Computed values

Within DFT (PBEsol), the asymmetric 48.9° grain boundary (1 -4 0)/(-10 -2 7) (Σ51) in fluorite PtAl2 (remark: not checked against measurements) is found to have a grain boundary energy of 0.87 J/m².